Computed values

Task: estimate the DFT (PBE) result for the Ge_{Al} defect (site 1 of 2) in tetragonal scandium trialuminide (No. 123) (16.7% Ge doping, -1.5% biaxial strain in the (001) plane).
Answer: a 4.044 angstrom, cell length c 4.207 angstrom, ⟨d⟩ from the doped site to its 12 NNs 2.898 angstrom and relative change in volume per atom 1.811 %

Q: What does DFT (r2SCAN) give for the Sr_{Ba} defect in hexagonal BaSn5 (No. 191) (with 16.7% strontium)?
A: The a is 5.415 angstrom, the cell length c is 7.107 angstrom, the ⟨d⟩ from the doped site to its 14 NNs is 3.690 angstrom and the relative change in volume per atom is -0.990 %.

Task: estimate the DFT (PBEsol) result for CoNiSi4 (P4/nmm).
Answer: a 3.774 angstrom and cell length c 10.66 angstrom

Task: estimate the DFT (PBEsol) result for quaternary Heusler VFeCoAl (No. 216).
Answer: a 5.678 angstrom, density 6.993 g/cm³, mean distance to the closest neighbouring atom 2.459 angstrom and minimum nearest-neighbour distance 2.459 angstrom

Q: What does DFT (r2SCAN) give for Zn2Sn3O8 (P63mc)?
A: The a is 6.264 angstrom and the cell length c is 9.310 angstrom.

Q: What does DFT (PBE) give for rhombohedral ScInO3 (No. 148)?
A: The a is 5.474 angstrom and the cell length c is 14.58 angstrom.

Q: What does DFT (PBEsol) give for orthorhombic titanium dioxide (No. 74) (+3% biaxial strain in the (100) plane)?
A: The a is 3.675 angstrom, the unit cell dimension b is 3.886 angstrom and the cell length c is 9.839 angstrom.

Task: estimate the DFT (r2SCAN) result for trigonal ordered GeSe0.5Te0.5 (No. 156).
Answer: a 4.060 angstrom and cell length c 21.63 angstrom